First-principles data

Task: estimate the the mean of r2SCAN and BEEF-vdW result for O on Cu/Ag/Cu(111) (ε = +7.5%) (remark: a layer is far from its own lattice).
Answer: adsorption energy of atomic oxygen at 1/4 monolayer coverage -2.04 eV, differential adsorption energy of oxygen on going from 1/4 to 1/2 monolayer -1.02 eV and energy to exchange the top two layers with adsorbed oxygen 0.64 eV/atom

Task: estimate the HSE06 (VASP, on a learned potential's structure) result for F hopping along Si³⁺-O-Si⁴⁺ at a Si(111)/SiO2 interface, model A (across 22: Si-O-Si 141°) at -2.3% strain with charge -1.
Answer: formation energy referenced to the atom in crystalline Si and the host in the same charge state -3.09 eV